Q: What does PBEsol on r2SCAN geometries give for solute Ga atoms in RhAl (rhodium aluminide) (space group Pm-3m) (chemical-potential range limited by precipitation of the pure elements or by vacancies forming spontaneously, without other compounds as competing phases) (remark: the same calculation in r2SCAN missed its lab check; this route is in doubt)?
A: The activation energy for Rh-vacancy-mediated diffusion at equilibrium under Rh-rich conditions, referenced to the most stable site is 9.72 eV and the Q (V_Rh mechanism, equilibrium, Al-rich, from the most stable site) is 3.91 eV.